DFT results

When the (1 1 0) face of Sc2RuZn2 (#139) (film thickness 4.5 Å) is calculated with r²SCAN, the mean NN distance is 2.632 Å, the vertical distance between the film's topmost and bottommost nuclei is 2.332 Å and the separation of the closest pair of atoms is 2.623 Å.